Calculated properties

Q: What does GFN1-xTB (tight binding) give for ordered Sn$_{0.75}$Si$_{0.25}$ (P$\bar{4}$m2)?
A: The enthalpy of mixing ΔH$_{mix}$ with respect to pure Fd$\bar{3}$m silicon and Fd$\bar{3}$m tin is 85.25 meV atom⁻¹.